Computed values

compound & space group & system & functional & remark & highest-frequency Γ mode without LO–TO splitting [cm^-1] \\
\hline
WAlS$_4$ & Cmmm & [100], [001] shear strain component = +5.4% & GGA-PBEsol & without LO-TO splitting & 463 \\
CaCu$_2$SiO$_4$ & I$\bar{4}$2m & - & HSEsol & without LO-TO splitting & 902 \\
HfZr$_3$Pd$_2$ & P4mm & external pressure of 2 GPa & r²SCAN & without LO-TO splitting & 230 \\
CaSnO3 & R3c & - & r²SCAN & without LO-TO splitting & 736 \\
Be$_4$TeS$_3$ & Pm & - & r2SCAN+rVV10 & without LO-TO splitting & 643 \\
Ti$_2$Cr & Cmcm & - & SevenNet-l3i5 (machine-learned potential) & without LO-TO splitting & 253 \\
In$_3$S$_2$ & R$\bar{3}$m & - & r²SCAN & without LO-TO splitting & 241 \\
PtPd$_2$Al & P4/mmm & in the PtPd$_2$In lattice & r²SCAN & without LO-TO splitting & 176 \\
Cd$_2$Zn$_3$Se$_5$ & R3m & - & GGA-PBEsol & without LO-TO splitting & 233 \\
La$_3$Bi$_2$Se & Immm & in the La$_3$Bi$_2$Te lattice & PET-OMAD-S (machine-learned potential) & without LO-TO splitting & 136 \\
MgIrCuGa & F-43m & - & HSE & without LO-TO splitting & 312 \\
L12 TaCo3 & Pm-3m & +1.6% biaxial strain in the (111) plane & PET-MAD-S 1.6 (machine-learned potential) & without LO-TO splitting & 259 \\
Na$_2$AuBi & Cmcm & - & r²SCAN & without LO-TO splitting & 186 \\
B$_4$AlSb$_3$As$_2$ & Imm2 & uniaxial [001] strain of +2.25% & r²SCAN & without LO-TO splitting & 600 \\
KNO$_3$ & R32 & - & vdW-DF-cx & without LO-TO splitting & 1331 \\
ZrV$_2$N & P4/nmm & - & GGA-PBEsol & without LO-TO splitting & 548 \\
GaAlAs$_2$ & Pmm2 & - & r²SCAN & without LO-TO splitting & 378 \\
Mo$_4$Cr & I4/m & - & GGA-PBEsol & without LO-TO splitting & 275 \\
CsSnH & Ama2 & - & PET-MAD-S 1.6 (machine-learned potential) & without LO-TO splitting & 1595 \\
In$_2$Al$_2$PSb$_3$ & P$\bar{4}$m2 & - & GGA-PBEsol & without LO-TO splitting & 332 \\
Pt5In & P-62m & - & PET-OMat-S (machine-learned potential) & without LO-TO splitting & 173 \\
Zn$_2$STe & P3m1 & uniaxial [11$\bar{2}$0] strain of +1% & r²SCAN & without LO-TO splitting & 326 \\
NbWV$_4$ & F$\bar{4}$3m & - & r²SCAN & without LO-TO splitting & 412 \\
AgTl$_2$AlF$_6$ & Fm$\bar{3}$m & - & HSE & without LO-TO splitting & 543 \\